First-principles data

## ZrS<sub>2</sub>, 2D sheet, +1.5% uniaxial strain along the shortest lattice vector
LDA results
strain energy per atom: 2.128 meV per atom
2D uniaxial stress σ (positive in tension): 1.196 N/m

## ordered Mg<sub>0.5</sub>Zn<sub>0.5</sub>O (P-4m2, tetragonal), ε<sub>biax</sub> = -0.75% in the (001) plane
optB88-vdW results
strain energy per atom: 0.384 meV per atom
average of the two in-plane principal stresses (tension taken as positive): -0.652 GPa

## RuIn3 (P42/mnm), +3% uniaxial strain along [110]
PBE results
strain energy per atom: 7.343 meV per atom
stress along the uniaxial loading direction (positive for tension): 3.354 GPa

## alpha-HGaO<sub>2</sub>, uniaxially strained by -0.75% along [010]
PBEsol results
strain energy per atom: 0.400 meV per atom
stress along the uniaxial loading direction (positive for tension): -2.094 GPa